Calculated properties

Task: estimate the r²SCAN+U result for YCr(BO3)2 [R-3].
Answer: rigidity modulus 78 GPa and modulus of elasticity 205 GPa

Q: What does r²SCAN+rVV10 give for Ba3(PSe4)(PO4) [P-1]?
A: The rigidity modulus is 17 GPa and the modulus of elasticity is 45 GPa.

Task: estimate the DFT (r2SCAN) result for HfMnFe4 [F-43m].
Answer: rigidity modulus 78 GPa and modulus of elasticity 197 GPa

Task: estimate the r²SCAN+rVV10 result for Al2Si2O7 [C2/c].
Answer: rigidity modulus 88 GPa and modulus of elasticity 221 GPa

Q: What does DFT (r2SCAN) give for KZnSb [P63/mmc]?
A: The rigidity modulus is 21 GPa and the modulus of elasticity is 50 GPa.

Experimentally, Ag3Sn (Pmmn) has a Young's modulus of 99 GPa (296 K).
Q: What does DFT (r2SCAN) give for ε-Ag3Sn [Pmmn]?
A: The rigidity modulus is 27 GPa and the modulus of elasticity is 74 GPa.

Q: What does DFT (r2SCAN) give for Ag3Au3In [P63/m]?
A: The rigidity modulus is 27 GPa and the modulus of elasticity is 75 GPa.

Task: estimate the DFT (r2SCAN) result for Ba3SnS4 [Pm-3m].
Answer: rigidity modulus 25 GPa and modulus of elasticity 63 GPa